Calculated properties

orthorhombic ordered Hf0.25Zr0.5Ti0.25N [Pmm2], neutral missing N atom (site 2 of 4), 32-atom cell by PBEsol -> average DOS within approximately ±0.4 eV of the Fermi level 0.372 states/eV per atom
orthorhombic Ni2Ge [Pnma] by LDA -> average DOS within approximately ±0.4 eV of the Fermi level 0.497 states/eV per atom
tetragonal CaIn2Si2 [P4mm], Mg incorporated on the In sublattice, 12.5% Mg by PBEsol (remark: doubtful) -> average DOS within approximately ±0.4 eV of the Fermi level 0.230 states/eV per atom
Hf9W4S [P63/mmc], neutral S interstitial, 28-atom cell by PBE+rVV10L -> average DOS within approximately ±0.4 eV of the Fermi level 0.783 states/eV per atom
Cu3Au-type TiZn3, Zr incorporated on the Ti sublattice, 25% Zr by r2SCAN -> average DOS within approximately ±0.4 eV of the Fermi level 0.651 states/eV per atom
Nb2W2Se5Te3 [P3m1], neutral Se vacancy (site 5 of 5), 36-atom cell by TPSS -> average DOS within approximately ±0.4 eV of the Fermi level 0.404 states/eV per atom
hexagonal WP [P-6m2], neutral C at an interstitial site, 36-atom cell by WC -> average DOS within approximately ±0.4 eV of the Fermi level 0.396 states/eV per atom
TaMoS4, P incorporated on the S sublattice (next to 1 Mo and 2 Ta) in a sheet, 4.17% P by optB86b-vdW -> average DOS within approximately ±0.4 eV of the Fermi level 0.472 states/eV per atom
trigonal BaGaSn4 [P3m1] by rVV10 (remark: doubtful) -> average DOS within approximately ±0.4 eV of the Fermi level 0.472 states/eV per atom
cubic Laves phase HfZn2 by optB88-vdW -> average DOS within approximately ±0.4 eV of the Fermi level 0.919 states/eV per atom
Ag5CuSn2 [Pmm2], Ge substituting for Sn (site 1 of 2), 25% Ge by PBEsol+D3(BJ) (remark: doubtful) -> average DOS within approximately ±0.4 eV of the Fermi level 0.250 states/eV per atom
orthorhombic SnPbGe2 [Pmm2], In incorporated on the Sn sublattice, 12.5% In by r2SCAN -> average DOS within approximately ±0.4 eV of the Fermi level 0.189 states/eV per atom
trigonal ordered SnS0.5Se0.5Te [P3m1] by LDA -> average DOS within approximately ±0.4 eV of the Fermi level 0.352 states/eV per atom
orthorhombic ordered TiSi0.75Ge0.25 [Fmmm], Al incorporated on the Si sublattice (next to 4 Si and 8 Ti), 8.33% Al by optB88-vdW -> average DOS within approximately ±0.4 eV of the Fermi level 0.611 states/eV per atom
WGe [P213], P substituting for Ge, 25% P by revTPSS -> average DOS within approximately ±0.4 eV of the Fermi level 0.581 states/eV per atom
trigonal ScAgGe [P31m], neutral interstitial Ag, 27-atom cell by r2SCAN+D3(BJ)-ATM -> average DOS within approximately ±0.4 eV of the Fermi level 0.328 states/eV per atom
trigonal WVS2Se2 [P3m1], Sb incorporated on the W sublattice, 1 in 4 by PBE+D3(BJ) -> average DOS within approximately ±0.4 eV of the Fermi level 0.464 states/eV per atom, DOS spin polarization near EF -16.49 %, total spin magnetic moment of the cell 2.504 μB, max. atomic spin moment ms 0.619 μB
cubic Rh2CdSn [Fm-3m] by WC (remark: doubtful) -> average DOS within approximately ±0.4 eV of the Fermi level 0.475 states/eV per atom
tetragonal In4Sn3Pb [I-42m], Al incorporated on the Pb sublattice, 1 in 4 by PBEsol -> average DOS within approximately ±0.4 eV of the Fermi level 0.555 states/eV per atom
orthorhombic NbMo [Cmmm], under -1.5% of biaxial strain in the (100) plane by optB88-vdW -> average DOS within approximately ±0.4 eV of the Fermi level 0.644 states/eV per atom
trigonal TaMoSSe3 [P3m1], P incorporated on the S sublattice, 1 in 4 by SCAN -> average DOS within approximately ±0.4 eV of the Fermi level 0.347 states/eV per atom
Hf3ZrN4 [Pm-3m], C substituting for N (next to 4 Hf and 2 Zr), 1 in 16 by PBEsol -> average DOS within approximately ±0.4 eV of the Fermi level 0.291 states/eV per atom
tetragonal Sr2HfRuO6 [I4/m] by PBE -> average DOS within approximately ±0.4 eV of the Fermi level 0.280 states/eV per atom, DOS spin polarization near EF -69.13 %, max. atomic spin moment ms 1.393 μB
WMoSi4 [P4/mmm] by r2SCAN -> average DOS within approximately ±0.4 eV of the Fermi level 0.097 states/eV per atom